Simulation summary

## Pb3SnO [#221]
MACE-MPA-0 (machine-learned potential) results
remark: without LO-TO splitting
highest optical phonon frequency at Γ: 85 cm-1

## ReB [#62]
HSE06 results
remark: without LO-TO splitting
highest optical phonon frequency at Γ: 754 cm-1

## NaLiS [#131]
PBEsol results
remark: without LO-TO splitting
highest optical phonon frequency at Γ: 363 cm-1

## CrAs2 [#12]
PBEsol results
remark: without LO-TO splitting
highest optical phonon frequency at Γ: 362 cm-1